DFT results

* TaV3Pt4 (Fmm2, no. 42): MS0 (remark: doubtful: it includes the strain energy of another functional's geometry) ΔE_mix vs. Pmma VPt and Pmma TaPt -4.344 meV per atom